DFT results

According to HSE06 hybrid DFT, the In₅Sn₆(1 1 0) surface (C2/m) (10.8 Å film) has a work function of 4.03 eV.
At the optB88-vdW level, the TaMo₂CN₂(11-20) surface (P-6m2) (5.8 Å film) shows a work function of 4.66 eV.
At the DFT (PBEsol) level, the Ti₂RuNi₂Al₅(1 1 0) surface (P4/mmm) (4.1 Å film) shows a work function of 4.40 eV.
At the DFT-LDA level, the Y₆Ga₂Al(10-10) surface (P-62m) (6.7 Å film) shows a work function of 3.14 eV.